Simulation summary

Formula & Symmetry & Case & experiment & Functional & Remark & Result \\
\hline
NiSnO$_3$(0001) slab & No. 148 & - & - & HSE06, as a correction to r2SCAN+U+rVV10 & - & HSE06-calculated ionization energy (IE) 6.63 eV; electron affinity χ of the lowest-energy surface calculated with HSE06 3.20 eV \\
ScZrPd & No. 129 & - & - & r2SCAN meta-GGA & the magnetic order is undecided & magnetic moment per atom 0.25 μB/atom \\
CaAg$_2$Te$_2$ & No. 164 & neutral V$_{\mathrm{Ca}}$ defect & - & r2SCAN+rVV10 & - & total magnetic moment change ΔM upon vacancy formation 0.00 Bohr magnetons \\
Al$_6$TcSi$_{16}$SeO$_{48}$ & No. 1 & - & - & HSE06 hybrid DFT & - & calculated electronic band gap 3.04 eV \\
Ca$_3$BN$_3$ & No. 123 & - & - & r2SCAN meta-GGA & - & shear elastic modulus 31 GPa; Young's modulus E 82 GPa \\
Cs$_2$BiS$_2$ & No. 7 & - & - & r2SCAN+rVV10 & - & shear elastic modulus 6 GPa; Young's modulus E 17 GPa \\
NdHgAsO & No. 129 & - & - & r2SCAN meta-GGA & - & density ρ 8.91 g/cc; E$_{compound}$ − E$_{competing}$ phases 108 meV/atom \\
CaTi$_8$O$_6$ & No. 10 & - & - & a learned potential, on a structure that the potential relaxed and DFT didn't & - & volume after relaxation with a machine-learning interatomic potential instead of DFT 12.79 Å3/atom; formation energy from a machine-learning potential on its own relaxed structure without DFT relaxation -2.283 eV per atom; ΔE$_{MLIP}$ vs. competing phases (MLIP-relaxed, not DFT-relaxed) 66 meV/atom \\
KCu$_2$O$_2$ & No. 141 & - & - & r2SCAN meta-GGA & - & magnetic moment per atom 0.20 μB/atom \\
Mg$_6$BeB$_{14}$O$_{26}$F$_4$ & No. 196 & - & - & r2SCAN meta-GGA & - & formation energy from the elements -2.80 eV per atom \\
Cu12Cd6Ge5PoTe24 & C2 & - & - & HSEsol & - & formation energy from the elements -0.25 eV per atom \\
PbHg$_{32}$Be$_7$Se$_{40}$ & No. 81 & no spin & - & r2SCAN+rVV10 & - & volume 26.5 Å3/atom \\
ZnCrO$_4$ & No. 82 & - & - & HSE06 hybrid DFT & - & calculated min. direct gap 3.86 eV \\
TaRu & P4/mmm & - & Young's modulus = 250 GPa (L1_0) & r2SCAN meta-GGA & - & shear elastic modulus 81 GPa; Young's modulus E 220 GPa \\
TlBa$_2$BiO$_6$ & No. 14 & - & - & r2SCAN meta-GGA & - & bulk modulus B$_0$ 114 GPa \\
Cu$_2$NiAl(0 0 1) slab & No. 123 & no spin & - & r2SCAN meta-GGA & - & surface energy γ 1.90 J m-2 \\